[HSE06 (partly with r2SCAN force constants) + T-matrix and Boltzmann transport] 3C-SiC in F-43m, Zn on Si's site, charge -2, no free-carrier scattering, 1e20 defects/cm³ (remark: the same calculation in r2SCAN missed its lab check on dopants that give free carriers): average mass-only phonon-defect scattering rate at 2 THz = 0.13 ns⁻¹, average mass-only phonon-defect scattering rate at 3 THz = 0.81 ns⁻¹, average mass-only phonon-defect scattering rate at 4 THz = 3.6 ns⁻¹, average mass-only phonon-defect scattering rate at 6 THz = 56 ns⁻¹, average mass-only phonon-defect scattering rate at 8 THz = 120 ns⁻¹, average mass-only phonon-defect scattering rate at 12 THz = 47 ns⁻¹
[r²SCAN] Al3Zr4 in P6/mmm, #191, Cl substituting for Al in an off-center position (remark: it's magnetic in only some functionals): relaxation volume in a 189-site supercell = 7.9 Å³, d_min(defect–Zr) = 2.50 Å, Δr(Cl), displacement of the defect atom from the site centre = 0.97 Å
[LAK + Boltzmann transport with a constant relaxation time] naldrettite (Pd2Sb), r2SCAN structure, axes a < c < b (remark: the same calculation in r2SCAN missed its lab check on Hall coefficients for a constant mean free path; a component's sign depends on the scattering that is assumed): ordinary Hall effect (OHE) coefficient in a weak a-axis magnetic field at 295 K (negative for electrons) = -14.3 ×10⁻¹⁰ m³/C, ordinary RH at 295 K (H ∥ b, low-field limit, negative if electron-like) = 2.51 ×10⁻¹⁰ m³/C, ordinary Hall coefficient R0 in the low-field limit (T = 295 K, H ∥ c, negative for electrons) = -5.62 ×10⁻¹⁰ m³/C, directionally averaged low-field Hall coefficient R0 at T = 295 K = -5.80 ×10⁻¹⁰ m³/C
[r²SCAN] Ge-substituted Pca2₁ Hf0.5Zr0.5O2, 6.25% of cation sites, (001) film at -2% biaxial strain, one quasi-random Hf15Zr15Ge2O64 cell (remark: not checked against measurements): mean strain-clamped static permittivity, electronic plus ionic = 22.8, film k value (static, out-of-plane, fixed strain) = 26.0, direction-averaged optical permittivity = 4.84, ε11^S (static, a = long axis) = 18.8, strain-clamped static dielectric constant εbb = 23.6, static dielectric tensor component ε33 at fixed strain, with 3 along the polar axis c = 26.0
[B2GP-PLYP-D3(BJ)//ωB97X-D3(BJ)] TiCl2(OAc) + Cl⁺ + 2e⁻ channel in the electron ionization of gas-phase TiCl3(OAc) (remark: not checked against measurements): thermochemical threshold at 0 K = 16.29 eV
[HSE06 (relaxed in HSE06)] N on O's site in amorphous In-Ga-Zn oxide (In:Ga:Zn = 3:2:1), at an O site originally bonded to Ga at 1.88 Å, Ga at 1.89 Å, In at 2.25 Å, In at 2.29 Å (remark: a learned potential made the glass; not checked against measurements, and a related check on crystals missed; one site in one model): donor ionization energy (0/+1) = 0.66 eV, (−1/0) level's depth below the conduction band minimum = 1.04 eV, (−1/+1) level relative to the valence band maximum = 1.58 eV, (0/+1) level relative to the valence band maximum = 1.77 eV, acceptor ionization energy (−1/0) = 1.39 eV
[r2SCAN + T-matrix and Boltzmann transport] zinc-blende GaP in F-43m, interstitial Si, charge +2, no free-carrier scattering, 1e20 defects/cm³, 300 K, relaxation-time approximation (remark: this method missed its lab check on dopants that give free carriers; the defect's scattering is probably a little low): frequency below which phonons contribute 50% of κL = 1.7 THz, cutoff phonon mean free path for 50% accumulation of κ_lat = 720 nm
[LAK on r2SCAN geometries] amorphous In-Ga oxide (In:Ga = 3:1), O atom (bonded to 3 In and 1 Ga; 3.22 Å from the defect) at interstitial H (charge -1; as H on metal; nearest metals In at 1.8 Å, In at 2.0 Å, Ga at 2.8 Å, In at 3.0 Å and Ga at 3.1 Å) (remark: such values missed their lab check; a learned potential made the glass; usually not the lowest form at this charge): oxygen-17 quadrupolar coupling C_Q = 1.54 MHz
[r2SCAN-D4//PBE0-D3(BJ)] gas-phase reaction Ta(NtBu)Et3 → Ta(NtBu)HEt2 + C2H4 (remark: not checked against measurements): molar enthalpy of reaction, Δ_rH_m, at 298 K = 128.3 kJ mol⁻¹
[optB88-vdW//rev-vdW-DF2] AlH2(Me-amd) adsorbed on Al-terminated θ-CuAl2(001), Me-amd: N,N'-dimethylacetamidinate (remark: the same calculation in rev-vdW-DF2 missed its lab check): energy of adsorption (negative = exothermic) = -2.18 eV, formation energy relative to Al(s), CH4(g), NH3(g) and H2(g) = 1.65 eV
[rev-vdW-DF2] adsorbed H atom on Cl-precovered Mo(110), Cl precoverage 8.0 × 10¹⁴ cm⁻², 1.12 nm² cell: net Bader charge of the adsorbate = -0.41 e, change in work function due to adsorption = 0.07 eV, wavenumber of the stiffest harmonic adsorbate mode = 1277 1/cm
[LAK on r2SCAN geometries] In-Ga-Zn oxide (amorphous, 2:1:1 metal atomic ratio), Ga atom (bonded to 4 O; 3.55 Å from the defect) at an O vacancy holding one H (charge +1; as H on metal; the missing O was bonded to 2 In and 1 Ga; nearest metals In at 2.1 Å, In at 2.1 Å, Ga at 2.8 Å, Zn at 3.7 Å and Ga at 3.9 Å) (remark: such values missed their lab check; a learned potential made the glass; includes a lasting rearrangement of the glass): ⁷¹Ga quadrupole coupling C_Q (eQV_zz/h) = 14.1 MHz